Simulation summary

With HSE06, we obtain for ordered In0.6Ga0.4Te0.6Se0.4 (100) [I4/mmm, no. 139] (4.2 Å thick film) an electron work function of 4.62 eV.